DFT results

Crystal & Symmetry & System & Functional & Remark & Result \\
\hline
gas-phase dissociative ionization e⁻ + Si(vinyl)Cl3 → SiCl3 + C2H3⁺ + 2 e⁻ & - & - & CCSD(T)//ωB97X-D3(BJ) & not checked against measurements & thermochemical reaction threshold ΔE(0 K) 12.95 eV \\
charge-compensated Mo-doped polar orthorhombic HfO2 (Pca2_1) with Mo on 6.25% and vacancies on 3.12% of the cation sites & - & σ = 0, Hf29Mo2O64 SQS (one configuration), homogeneous P reversal through P4_2/nmc & r2SCAN+rVV10 & the tetragonal structure is distorted & V/N_cation at the transition state 33.48 Å^3; calculated E_g (at the transition state) 2.12 eV \\
bond-breaking step that turns adsorbed AlCl2F into adsorbed AlClF plus chlorine adatom on Al/Co-terminated CoAl(110) & - & - & r2SCAN+rVV10//rev-vdW-DF2 & this method puts whole depositions too far uphill; the slab's lower magnetic state isn't used & ΔE_r (each adsorbed species calculated separately) -0.39 eV \\
gas-phase dissociative ionization e⁻ + YHEt2 → YEt2⁺ + H + 2 e⁻ & - & - & r2SCAN-D4//ωB97X-D3(BJ) & not checked against measurements & thermochemical reaction threshold ΔE(0 K) 8.12 eV \\
initially clean Pt(111) after adsorption of 5.0 Cl atoms per nm² & - & removal of one surface atom as Pt(g), surface area of 0.80 nm² per cell & r2SCAN+rVV10 & not checked against measurements; an upper bound & E_removal (easiest site found, any ligands from the surface) 6.23 eV \\
silicon-I & - & defect pair of interstitial F and a substitutional As dopant, charge +1, spin 1/2, about Cs symmetry, nucleus: Si with 3 Si at 2.34 to 2.35 Å and 1 As at 2.39 Å, 3.44 Å from the atom with the most spin & PBEsol on HSE06 geometries & this charge is never the stable one; probably depends on the cell's size & spin density integrated over the atom's Voronoi cell 0.020 electrons \\
monoclinic zirconia & - & Si replacing Zr, charge 0, atom: O with 3 Zr at 2.09 to 2.15 Å, 3.0 Å from the defect & r²SCAN & - & ground-state q_Bader(O) -1.30 e; shift in the QTAIM atomic charge of O from its value in the defect-free crystal 0.06 e \\
pseudomorphic Rh overlayer on Ag(110) & - & - & rev-vdW-DF2 & the same calculation in r2SCAN+rVV10 missed its lab check on wetting & film growth energy per atom for ML 1 with unstrained bulk metal as the reference (negative sign = wetting) 1.55 eV; incremental formation energy per atom of layer 2 vs. unstrained bulk metal 0.09 eV; incremental formation energy per atom of layer 3 vs. unstrained bulk metal 0.41 eV; formation energy of the first monolayer per unit area, from the bulk metal and the bare substrate 2.08 J/m2; cohesive energy per atom of the first monolayer on the substrate, including film–substrate bonding, vs. free atoms (positive = bound) 4.56 eV; energy per atom to bury the first monolayer beneath the top substrate layer -0.56 eV \\
otherwise H-saturated Si(001)(2×1) & - & reaction SiH2(g) → SiH2* (addition to dangling bonds; the Si atom bridges the two sites) at the two atoms of one dimer (bare Ge and bare Ge), A = 2.36 nm² per surface cell & HSE06-D3(BJ)//r2SCAN+rVV10 & not checked against measurements; a structure isn't fully relaxed & energy change from the separated reactants to the product, at the best site located -3.41 eV \\
SiO2 on the polar planes of SiC (4H polytype) & - & C atom (bonded to 1 H at 1.11 Å and 3 Si at 1.90 to 1.91 Å; bonded to the added H; 3.6 Å into the 4H-SiC from the interface at the Si face (0001) of 4H-SiC) at interstitial H (charge +1; 4.5 Å into the 4H-SiC from the interface at the Si face (0001) of 4H-SiC) in a stack & PBEsol ΔSCF on HSE06 geometries & atoms' shifts narrowly missed their lab check; one small model of the interface & C 1s binding energy shift with respect to the same atom without the defect 1.05 eV; initial-state contribution to the C 1s core-level shift relative to the same atom without the defect 1.07 eV; final-state term of ΔE_B(C 1s) relative to the same atom in the defect-free model -0.02 eV \\
ferroelectric lithium tantalate & - & Zr replacing Ta & r²SCAN & - & d_NN(Zr–O) at q = +3 1.95 Å; off-center displacement of Zr (charge state +3) 0.32 Å; d_NN(Zr–O) at q = 0 2.00 Å; off-center displacement of Zr (charge state 0) 0.15 Å; d_NN(Zr–O) at q = -1 2.02 Å; off-center displacement of Zr (charge state -1) 0.02 Å \\
gas-phase dissociative electron attachment e⁻ + Si(NMe2)2 → Si(NMe2) + NMe2⁻ & - & - & B2GP-PLYP-D3(BJ)//ωB97X-D3(BJ) & not checked against measurements & thermochemical reaction threshold ΔE(0 K) 3.06 eV \\
cubic carbon & Fd-3m & defect pair of interstitial H and a substitutional N dopant, ground-state configuration in each charge state & DD-r2SCAN & - & Ω_rel for q = +1 with E_F at the valence-band maximum 4.5 Å^3; relaxation volume at charge +1, Fermi level at the bottom of the conduction band 5.4 Å^3; sensitivity of the defect formation energy to biaxial tensile strain in the (001) plane, charge state +1, electron chemical potential at the VBM -235 meV/%; dE_f/dε for uniaxial stress ∥ [110] (ε > 0 in tension, q = +1, E_F = E_VBM, min. over orientations) -229 meV/%; max. dE_f/dε over orientations (uniaxial stress ∥ [110], tensile ε > 0, q = +1, E_F = E_VBM) -4 meV/% \\
gaseous La(C13H23)3 (C13H23 has SMILES C=C(C=C([CH2-])C(C)(C)C)C(C)(C)C) & - & from the crystal with space group P-1, 2 formula units per primitive cell & rev-vdW-DF2 & - & permanent dipole moment 0.04 D; average lanthanum–carbon bond length 2.887 Å \\
decomposition of surface-bound CH2C(C)O to surface-bound CHC(C)O and hydrogen adatom on Rh(211) & - & - & rev-vdW-DF2 & - & carbon-hydrogen distance in the activated complex (bond being broken) 1.59 Å; ν_imag of the transition state (magnitude, slab frozen) 812 1/cm; net QTAIM charge on the adsorbate in the transition state -0.59 e; E_ZPE(TS) − E_ZPE(IS) -0.15 eV \\
the aqueous equilibrium [Co(HO2)2(H2O)3] + HO2⁻ ⇌ [Co(HO2)3(H2O)3]⁻ & - & ligand, in any protonation state: peroxide & PBE0-D3(BJ)/SMD//B3LYP-D4 with 12 explicit outer waters & the same calculation in ωB97M-V/SMD missed its lab check; the method's mean absolute error on like measurements is 2.2 log units & log stability constant (log₁₀ K) at 25 °C 3.4 \\
gaseous MoCl3⁺ & - & triplet, cation of: molybdenum trichloride & ωB97X-D3(BJ) & - & min. Mo-Cl distance (centre to ligand) 2.150 Å; longest center-to-ligand Mo–Cl distance 2.168 Å; smallest Cl–Mo–Cl bond angle 115 deg; largest ∠Cl–Mo–Cl 130 deg \\
TiAl3 & I4/mmm & Cu on Al's site, the lowest of the inequivalent sites, rich limits set by the pure elements or spontaneous vacancies, ignoring other compounds & RPBE on r2SCAN geometries & not checked against measurements & E_sol(Cu), Ti-rich, μ_Cu = E_bulk(Cu) 0.14 eV; E_sol(Cu), Al-rich, μ_Cu = E_bulk(Cu) 0.66 eV \\
atomic F adsorbed on Si-terminated hexagonal MoSi2(10-11) & - & - & detailed balance with unit sticking on RPBE//rev-vdW-DF2 & the same calculation in rev-vdW-DF2 missed its lab check on binding energies & log10 of the desorption rate constant in s⁻¹ at 200 °C -34.5; log10 of the desorption rate constant in s⁻¹ at 300 °C -25.9; log10 of the desorption rate constant in s⁻¹ at 400 °C -19.9 \\
monolayer MoSe2 & - & recoil ejection of Se from the surface, primary knock-on atom Se in the topmost position, 3 Se–Mo bonds to the slab, directed along the normal toward vacuum, 1.51 nm² cell, 0 K & r2SCAN+rVV10 on r2SCAN geometries & not checked against measurements & frozen-geometry removal energy E_rem of neutral Se 5.90 eV \\
interstitial molecular N2 in amorphous gallium zinc oxide (Ga:Zn = 5:1) & - & E_F = E_CBM, with respect to N2(g), site bordering a void, geometry at charge 0: N2 molecule, both N atoms without metal bonds & HSE & a learned potential made the glass; not checked against measurements; without dispersion; one site in one model & formation energy in charge state 0 1.52 eV \\
HI* on Si-terminated CoSi2(111) & - & - & RPBE//rev-vdW-DF2 & the same calculation in rev-vdW-DF2 missed its lab check; some starts fell apart, so it may be short-lived & adsorption energy, with more negative values meaning stronger binding 0.06 eV \\
a-SiO2 with 1.4 free OH/nm² & - & top Si atom (originally bonded to 4 O) carrying 2 CH3COO (the surface has 2 H on its O atoms), surface area of 1.45 nm² per cell & r2SCAN+rVV10 & another bridge of the slab opens too; one patch of a glass that a learned potential made; the site is in a strained three-membered ring; the surface is metastable, as it has a lower form & atoms-in-molecules (AIM) Bader charge of Si 3.34 e; overall QTAIM (Bader) charge of the ligands -1.66 e; Δz(Si), outward positive -0.35 Å; minimum bond length of the Si atom to the surface 1.58 Å; number of remaining Si–surface bonds 2 \\
reaction C2H3(g) + e⁻ → CH2⁻(g) + CH(g) & - & parent molecule: vinyl radical & ωB97M-V//ωB97X-D3(BJ) & not checked against measurements & thermochemical reaction threshold ΔE(0 K) 6.40 eV \\
beta-Si3N4 & P63/m & Ti on Si's site next to a vacancy of N, charge -1, on the N site with 3 Si at 1.73 Å, atom: N with 2 Si at 1.69 to 1.70 Å and 1 Ti at 1.96 Å, 2.0 Å from the defect & HSE06 ΔSCF on r2SCAN geometries & such values missed their lab check & nitrogen 1s core-electron binding energy minus its value at the same site in the defect-free lattice -1.52 eV; ΔE_B(N 1s) relative to the perfect-crystal N site average -1.42 eV \\
Ge(100)-(2×1):H with one H bonded to each Ge of every dimer & - & band of the C-H stretch of CH2 bonded to C and N (mixed with the symmetric C-H stretch of CH3 bonded to N; antisymmetric C-H stretch of CH2 bonded to C and N; the lower in wavenumber of 2 such; one mode per cell) at the reacting site after the step Ge-H* + Hf(NEtMe)4 → Ge-Hf(NEtMe)3* + HNEtMe, in-plane cell area of 1.3 nm² & GGA-PBEsol & not checked against measurements; the product may have lower forms; rough, from few k-points & IR intensity per cell summed over both in-plane directions 54 km/mol \\
bond-breaking step that turns adsorbed HCO into adsorbed CH plus oxygen adatom on Al/Sc-terminated Al3Sc(111) & - & - & optB88-vdW//rev-vdW-DF2 & not checked against measurements & ΔE_r (each adsorbed species calculated separately) -1.98 eV \\
In-Ga-O in the amorphous phase (In:Ga at. ratio 3:1) & - & In atom (bonded to 5 O at 2.01 to 2.23 Å), pristine structure from quench run 4 & r²SCAN & such values missed their lab check, which had only other elements; a learned potential made the glass & indium-115 quadrupolar coupling C_Q -287 MHz; quadrupolar asymmetry parameter η_Q 0.40 \\
electron-attachment-induced cleavage of vapor-phase Ti(O)H into neutral TiH and the atomic oxygen anion & - & - & PBE0-D3(BJ)//ωB97X-D3(BJ) & not checked against measurements & thermochemical reaction threshold ΔE(0 K) 5.38 eV \\
an isolated pair of neutral Li and Cd atoms & - & lowest electronic state found, relative to the separate atoms & scalar-relativistic PBE0 & not checked against measurements & pair potential V(r) at r = 2.4 Å 0.096 eV; pair potential V(r) at r = 2.6 Å -0.088 eV \\
non-crystalline HfO2 with 6.7 surface OH groups per square nanometer & - & reaction O-H* + HfCp2Cl2 → O-Hf(C5H5)2Cl* + HCl (HfCp2Cl2 = dichlorobis(cyclopentadienyl)hafnium), A = 1.19 nm² per cell & r2SCAN+rVV10 & this method missed its lab check on barriers; one patch of a glass that a learned potential made & activation energy from the adsorbed state 0.78 eV; E_TS − E(separated reactants) -0.56 eV \\
Ca-Ta co-doped h-BN-like GaN (8.33% Ca, 4.17% Ta of cation sites), constrained to be planar & - & σ = 0, single SQS configuration, Ga42Ca4Ta2N48 & r2SCAN+rVV10 & - & average Bader charge of Ga 1.69 e; average Bader charge of Ca 1.43 e; average Bader charge of Ta 2.54 e; average Bader charge of N -1.70 e \\